{"compound": "Mg3Rh4Al", "space_group": "Im-3m, no. 229", "method": "DFT-PBEsol", "shear modulus [GPa]": 82, "elastic modulus (E) [GPa]": 207}
{"compound": "Y3As2Se", "space_group": "Immm, no. 71", "method": "DFT-r2SCAN", "shear modulus [GPa]": 56, "elastic modulus (E) [GPa]": 138}
{"compound": "Tl2Sn2S5", "space_group": "C2/c, no. 15", "method": "r²SCAN+rVV10", "shear modulus [GPa]": 15, "elastic modulus (E) [GPa]": 40}
{"compound": "Na4SnGeBr2Cl6", "space_group": "P1, no. 1", "method": "r²SCAN+rVV10", "shear modulus [GPa]": 7, "elastic modulus (E) [GPa]": 19}
{"compound": "ZrGe2", "space_group": "Cmcm", "method": "DFT-r2SCAN", "shear modulus [GPa]": 78.8, "elastic modulus (E) [GPa]": 193}
{"compound": "Nb3V5O20", "space_group": "P1, no. 1", "method": "r²SCAN+U", "shear modulus [GPa]": 32, "elastic modulus (E) [GPa]": 76}
{"compound": "Ti3Mn2NiSb3", "space_group": "Imm2, no. 44", "method": "DFT-r2SCAN", "shear modulus [GPa]": 59, "elastic modulus (E) [GPa]": 145}
{"compound": "Mn2GeAs3", "space_group": "Imm2, no. 44", "method": "DFT-r2SCAN", "shear modulus [GPa]": 13, "elastic modulus (E) [GPa]": 37}
{"compound": "ScWC2", "space_group": "P63/mmc, no. 194", "method": "DFT-r2SCAN", "shear modulus [GPa]": 66, "elastic modulus (E) [GPa]": 183}
{"compound": "FeAuO2", "space_group": "R-3m, no. 166", "method": "r²SCAN+U", "shear modulus [GPa]": 52, "elastic modulus (E) [GPa]": 140}
{"compound": "BeAlB", "space_group": "F-43m, no. 216", "method": "r²SCAN+rVV10", "shear modulus [GPa]": 142, "elastic modulus (E) [GPa]": 322}
{"compound": "KLuW2O8", "space_group": "C2/c", "method": "DFT-r2SCAN", "shear modulus [GPa]": 37, "elastic modulus (E) [GPa]": 99}
{"compound": "wurtzite-derived BeCN2", "method": "DFT-r2SCAN", "shear modulus [GPa]": 309, "elastic modulus (E) [GPa]": 705}
{"compound": "CaInSn", "space_group": "P63/mmc, no. 194", "method": "DFT-PBEsol", "shear modulus [GPa]": 22, "elastic modulus (E) [GPa]": 57}
{"compound": "Ti5Sn3O", "space_group": "P63/mcm, no. 193", "method": "r²SCAN+rVV10", "shear modulus [GPa]": 73, "elastic modulus (E) [GPa]": 185}
{"compound": "CoNiGa2", "space_group": "Fm-3m, no. 225", "method": "r²SCAN+rVV10", "shear modulus [GPa]": 81, "elastic modulus (E) [GPa]": 210}